Simulation summary

GeSi9 [I-4], (001) in-plane biaxial strain of -1.6%
functional: PBEsol
volume per atom: 19.9 Å³ per atom

In6Se5S [Cm]
functional: r2SCAN+D4
remark: doubtful: it includes the strain energy of another functional's geometry
E_form: -0.68 eV per atom